Simulation summary

Calculations on the metal atom (of those within 4 Å) whose 1s level changes most at an O vacancy (charge +2) in amorphous InGaZnO4 with HSE06 ΔSCF on r2SCAN geometries (remark: not checked against measurements; a learned potential made the glass; without the cell's charged background, about 0.2 eV higher per unit of positive charge; some sites include a lasting rearrangement of the glass) yield a mean shift in Zn 2p core-electron binding energy (ΔCEBE) across the 20 sites whose first coordination shell is 4 O, measured from the Zn average in the defect-free film of 0.39 eV.